Within r2SCAN+rVV10, KTlBi2S4 [P2/m] is found to have a net magnetic moment μ of 0.00 μB per atom.